First-principles data

According to r2SCAN+rVV10, P63/mmc Mo2GaC(0001) on P-3m1 CaZn2As2(0001) (remark: this method failed a lab check: work of separation) has an interface separation energy of 2.69 J/m².

At the r2SCAN+rVV10 level, cubic Cu₃NbS₄ (110) with an orthorhombic LaScO₃ (100) overlayer shows an interface separation energy of 0.825 J/m², a shortest interfacial contact distance of 1.82 Å and a dipole potential step across the interface of -2.32 eV.

According to r2SCAN+rVV10, cubic SiGe (110) with a tetragonal HgCdTe₂ (100) [zincblende (110)] overlayer has an interface separation energy of 1.23 J/m², a shortest interfacial contact distance of 2.43 Å and a dipole potential step across the interface of -0.496 eV.

According to r2SCAN+rVV10, tetragonal AgAlS₂ (110) with a tetragonal MgAs₄ (100) overlayer has an interface separation energy of 0.670 J/m², a shortest interfacial contact distance of 2.36 Å and a dipole potential step across the interface of -0.499 eV.

At the r2SCAN+rVV10 level, fluorite CaF₂ (111) with a tetragonal Ta₂Ni (211) overlayer (remark: this method failed a lab check: work of separation) shows an interface separation energy of 0.866 J/m².

According to r2SCAN+rVV10, monoclinic Gd₃BiO₃ (201̄) with a CsCl-type SmRh (100) overlayer (remark: this method failed a lab check: work of separation) has an interface separation energy of 2.85 J/m².

At the r2SCAN+rVV10 level, orthorhombic IrGe (001) with an orthorhombic V₂B₃ (010) overlayer shows an interface separation energy of 4.24 J/m², a shortest interfacial contact distance of 2.30 Å and a junction contact potential of -0.440 eV.

According to r2SCAN+rVV10, the Sn-terminated orthorhombic perovskite-type CaSnO₃ (010)/Cu (111) interface (remark: this method failed a lab check: a work of adhesion's change between two substrates) has a work of interfacial separation per unit area of 1.63 J/m², a W_ad (capped at 2γ_metal) of 1.63 J/m² and an equilibrium contact angle of 96.8 deg.